When an isolated neutral Al–Ru atom pair (lowest state identified, atoms colliding head-on, vs. initial relative kinetic energy) is calculated with scalar-relativistic CCSD(T) (remark: not checked against measurements; a point of its curve is missing), the closest-approach distance at 1 eV is 1.715 Å and the closest-approach distance at 3 eV is 1.622 Å. We ran scalar-relativistic r2SCAN on an isolated pair of neutral Ta and Hg atoms (lowest electronic state found, head-on collision, by centre-of-mass energy) (remark: not checked against measurements) and found that its closest-approach distance at 300 eV is 1.014 Å, its closest-approach distance at 1000 eV is 0.775 Å and its closest-approach distance at 3000 eV is 0.586 Å.